ωB97M-V//ωB97X-D3(BJ) run on gaseous WBrF4 finished: ground-state spin multiplicity = 2